Computed values

Within rev-vdW-DF2, ordered GeS0.125Se0.875 in Pm, No. 6 (+3% biaxial strain in the (001) plane) is found to have an electron effective mass m* of 0.26 m₀. Within DFT (PBEsol), TiCdP2 in R3m, No. 160 is found to have an electron effective mass m* of 1.16 m₀. GeBi4Te7 in P-3m1, No. 164 (+1% biaxial strain in the (0001) plane) was studied in rev-vdW-DF2, where its electron effective mass m* equals 0.11 m₀. In experiments on GeBi4Te7 (P-3m1), the electron mass is 0.27 m_e (conductivity mass, strongly degenerate n-type, reflectivity). Within DFT (PBE), ordered Ta1.5Nb0.5O5 in Pm, No. 6 (-3.6% biaxial strain in the (001) plane) (remark: doubtful) is found to have an electron effective mass m* of 0.85 m₀. Within optB88-vdW, Tl2SnCl6 in Fm-3m is found to have an electron effective mass m* of 0.43 m₀. InGaAlP3 in P3m1 was studied in DFT (PBE), where its electron effective mass m* equals 0.11 m₀. Within DFT (PBEsol), NbTaLiRbO6 in R3m, No. 160 is found to have an electron effective mass m* of 0.79 m₀. SnZrPb2O6 in P4mm, No. 99 was studied in DFT (PBE), where its electron effective mass m* equals 0.35 m₀. Within mBJ, Sn2RbCsI6 in P4/mmm, No. 123 is found to have an electron effective mass m* of 0.10 m₀. Within DFT (LDA), PtHfS2Se2 in P2/m, No. 10 (remark: doubtful) is found to have an electron effective mass m* of 0.44 m₀. Si2GeO6 in C222, No. 21 (+2% biaxial strain in the (010) plane) was studied in DFT (r2SCAN), where its electron effective mass m* equals 0.53 m₀. Within PBE+D3, perovskite CdCsF3 is found to have an electron effective mass m* of 0.40 m₀. BiNbLi2O6 in R3, No. 146 (-1% uniaxial strain along [0001]) was studied in DFT (PBE), where its electron effective mass m* equals 0.64 m₀. Sr2ScNbO6 in P4/mmm was studied in DFT (LDA), where its electron effective mass m* equals 0.41 m₀. VCa3O4 in Pm-3m, No. 221 was studied in DFT (PBEsol) (remark: doubtful), where its electron effective mass m* equals 1.59 m₀. Within DFT (PBEsol), ordered Sn0.5Si0.5Se2 in C2, No. 5 is found to have an electron effective mass m* of 0.36 m₀.